Simulation summary

| formula | space group | theory | remark | result | experiment |
|---|---|---|---|---|---|
| SrGeBr6 | R-3m, no. 166 | SCAN | - | calculated band gap 0.89 eV | - |
| As2S5 | C2/m, no. 12 | HSE06+D3(BJ) | - | calculated band gap 1.96 eV | As2S5 (amorphous): optical gap = 2.2 eV (optical absorption edge) |
| Hf2Pt6C | Fm-3m | vdW-DF3-opt2 | - | average DOS within approximately ±0.2 eV of the Fermi level 0.696 states/eV per atom | - |
| Zr3Pd2Ni2Bi2Sb2 | Pm, no. 6 | HSE06 hybrid DFT | - | calculated band gap 0.00 eV | - |
| SiSe2 | P-3m1, no. 164 | r2SCAN+D3(BJ) | - | calculated band gap 0.73 eV | SiSe2 (phase not stated): band gap = 2.4 eV |
| ThOF2 | Pmmn | r2SCAN meta-GGA | - | calculated density 9.394 g/cc; avg. NN distance r_NN 2.390 Å; a-axis length 3.915 Å; cell length b 4.706 Å; unit cell dimension c 5.488 Å; mean distance d_avg of the 16 nearest atoms from the O site 2.873 Å | ThOF2 (phase not stated): density = 9.1 g/cm³ |
| La2Pt | Pnma, no. 62 | PET-MAD-S 1.6 (machine-learned potential) | - | enthalpy of formation -0.90 eV atom⁻¹ | - |
| Mg3MoN3 | Cmcm | GAM | doubtful: it relaxed to a cell whose proportions differ from the given one's by over 8% | average DOS within approximately ±0.4 eV of the Fermi level 0.282 states/eV per atom | - |